Computed values

Y$_6$Al$_5$InO$_{18}$ in Cm, #8
functional: MACE-MPA-0 (machine-learned potential)
formation enthalpy: -3.29 eV atom⁻¹

MgZnO2 in Pmmn, -1.5% biaxial strain in the (100) plane
functional: PBEsol
average volume per atom: 9.3 A^3/atom

MgPt$_5$ in Cmmm, #65
functional: PBEsol
formation enthalpy: -0.39 eV atom⁻¹

GaAlAsSb in P3m1, #156, under an applied pressure of 4 GPa
functional: MS2
calculated bandgap energy: 0.74 eV

ZrTi$_2$Co$_6$Ge$_3$ in Immm, #71
functional: PET-OMat-S (machine-learned potential)
average volume per atom: 13.0 A^3/atom

Al$_2$PSb in Pmc2$_1$, #26, under an applied pressure of 6 GPa
functional: LDA
calculated minimum direct band gap: 0.757 eV

Tl$_4$O$_4$Cl$_2$IBr in Fmm2, #42
functional: SOGGA11
calculated bandgap energy: 1.18 eV

RbKAg$_2$Se$_2$ in P4mm, #99
functional: PBEsol
remark: without LO-TO splitting
highest-frequency Γ mode without LO–TO splitting: 141 cm^-1